crystal	symmetry	system	functional	remark	hole mass (harmonic mean over directions) [m_e]
CsKGe2Br6	Pm	-3% uniaxial strain along [100], other dimensions held	GGA-PBEsol	doubtful	1.723
ZrTiO4	P4/nbm	-	r2SCAN meta-GGA	doubtful	2.941